Calculated properties

* TiPt₂S₂Se₄ [#8]: r2SCAN+SOC (remark: doubtful: it includes the strain energy of another functional's geometry) formation energy -0.74 eV per atom
* TaNb3W2C3 [P3m1]: PET-MAD-S 1.6 (machine-learned potential) bulk modulus 254 GPa
* RuPdNi₂ [#123]: PET-OMat-S (machine-learned potential) volume 12.8 Å³ per atom
* CsNa₂LaBr₆ [#146]: GGA-PBEsol elastic constant C33 18.37 GPa, elastic constant C44 5.32 GPa, Poisson's ratio (Hill average) 0.341, longitudinal speed of sound in a polycrystal 2.248 km/s, transverse speed of sound in a polycrystal 1.103 km/s, elastic Debye temperature 112.5 K